DFT results

With r2SCAN, we obtain for Al4Be4FeRh7 (P-43m, No. 215) a mean atomic volume of 12.0 Å^3/atom.